Calculated properties

carbon-doped oxide (SiCOH) with one CH3 for every three Si (amorphous Si30C10O55H30 model), one HCl molecule, at the bottleneck in one periodic cell, closest contact 1.73 Å between H of the gas and O of the glass, opening centred 1.13 Å from the nearest atom of the undisturbed structure
functional: transition-state theory on r2SCAN+rVV10
remark: not checked against measurements; the glass is a bond-switching model; may hold only below about 10^5 Pa; the top is approximate, as no saddle converged; uncertain by an order of magnitude or more; a real film may be far more permeable
log10 of the permeability in mol/(m s Pa) (that cell's, dilute gas, 25 °C): -22.7

4H-silicon carbide, Ni at an interstitial site (Ni_i), 4H polytype, charge +1, spin 1/2, about Cs symmetry, nucleus: C with 4 Si at 1.88 to 1.89 Å, 4.74 Å from the atom with the most spin, mean of 2 alike
functional: HSE
isotropic ¹³C hyperfine coupling a: 2.88 MHz
axial ¹³C hyperfine coupling b (A∥ = a + 2b): 1.88 MHz
net spin on the atom (in its Voronoi cell): 0.015 electrons
net s spin on the atom (in its PAW sphere): 0.001 electrons
net p spin on the atom (in its PAW sphere): 0.009 electrons

gas-phase reaction PMe2(NHMe) → PMe2 + NHMe
functional: a collision-limit estimate on ωB97M-V//PBE0-D3(BJ)
remark: not checked against measurements
log10 of an upper bound on the high-pressure rate constant in s⁻¹ (200 °C): -16.0
log10 of an upper bound on the high-pressure rate constant in s⁻¹ (300 °C): -9.9
log10 of an upper bound on the high-pressure rate constant in s⁻¹ (400 °C): -5.6

bare (110)-oriented molybdenum surface, C atom (in C2H6N; bonded to 3 H and N; one of 2 alike) of the adsorbed product of the step SiMe3* → SiMe2* + Me* (earlier: SiMe3(NMe2) dissociates at its bond to NMe2), adsorbed at a surface density of 0.89 × 10¹⁴ per cm²
functional: r2SCAN ΔSCF on r2SCAN+rVV10 geometries
remark: not checked against measurements; the product may have lower forms
core-level C 1s binding-energy shift (relative to C bonded to 3 H and N in gaseous SiMe3(NMe2), after adding the adsorbate-free surface's work function): -1.11 eV
initial-state part of the C 1s shift (relative to C bonded to 3 H and N in gaseous SiMe3(NMe2), after adding the adsorbate-free surface's work function): 1.60 eV
final-state (screening) part of the C 1s shift (relative to C bonded to 3 H and N in gaseous SiMe3(NMe2), after adding the adsorbate-free surface's work function): -2.71 eV

OH-covered Cu2O(100) (5.6 bridging OH per nm²), a model for native Cu oxide, reaction Mo(cht)(CO)3 → Mo(cht)(CO)2* + CO (Mo(cht)(CO)3 = tricarbonyl(cycloheptatriene)molybdenum), A = 1.43 nm², P = 10 Pa
functional: transition-state theory on optB88-vdW//r2SCAN+rVV10
remark: r2SCAN+rVV10 missed its lab check on sticking probabilities
log10 of the net rate per site in s⁻¹, ignoring competing reactions (150 °C): -8.1
log10 of the net rate per site in s⁻¹, ignoring competing reactions (250 °C): -6.9
log10 of the net rate per site in s⁻¹, ignoring competing reactions (350 °C): -6.1
log10 of the net rate per site in s⁻¹, ignoring competing reactions (450 °C): -5.5

(3 NH2 + 1 NH3) per 4 top Al atoms on AlN(0001), pyridine adsorbed, 1.00 nm² periodic slab model
functional: r2SCAN+rVV10
remark: not checked against measurements; the polar slab has an unscreened field
molecular adsorption energy (negative if bound): -0.53 eV

underdense amorphous InGaZnO4 of density 5.53 g/cm³, O atom (bonded to 1 Ga and 2 Zn; 3.20 Å from the defect) at an O vacancy holding two H (charge +2; as one H on metal and a hydroxyl; the missing O was bonded to 1 Ga and 2 Zn; nearest metals Ga at 2.1 Å, Zn at 2.2 Å, Zn at 2.5 Å, Zn at 3.3 Å and Ga at 3.9 Å)
functional: r²SCAN
remark: such values missed their lab check; a learned potential made the glass
quadrupole coupling C_Q of ¹⁷O: 5.28 MHz
field-gradient asymmetry η: 0.40

elementary step Si2H6_ad → 2 SiH3_ad on Rh(111) with a Cl precoverage of 6.0 × 10¹⁴ atoms/cm², periodic surface cell of 1.01 square nanometres
functional: harmonic transition-state theory on RPBE//rev-vdW-DF2
remark: the path may rise further; only an estimate, as no saddle converged; further bonds break past the saddle
log10 of the reaction probability per collision from the gas (300 °C, if the layer doesn't block it): -5.2